| Formula | Case | Method | Remark | Result |
|---|---|---|---|---|
| N vacancy with added H and F near the interface of Si3N4 on Si(001) | at a depth of 0.1 Å in the Si from interface 1 | HSE06 | one site in one model; not checked against measurements | E_bind (free H and F atom reference, >0 = bound), q = +1 in both initial and final states 8.76 eV; E_bind (free H and F atom reference, >0 = bound), q = 0 in both initial and final states 8.45 eV; E_bind (free H and F atom reference, >0 = bound), q = -1 in both initial and final states 7.98 eV; binding energy (positive if bound) relative to a free H atom and a free F atom (Fermi level at the VBM of Si) 8.76 eV; binding energy (positive if bound) relative to a free H atom and a free F atom (Fermi level at mid-gap of Si) 8.55 eV; binding energy (positive if bound) relative to a free H atom and a free F atom (Fermi level at the CBM of Si) 8.12 eV |
| 6-atom cluster of rhodium on an α-cristobalite SiO2(101) slab terminated with 4.9 single silanols nm⁻² | lowest-energy structure found, unreacted with the surface | PBEsol | the same calculation in r2SCAN+rVV10 missed its lab check; may include a change of the surface itself; the intact adatom is only metastable | cluster binding energy per atom vs. separated adatoms on the surface (positive = bound) 2.07 eV |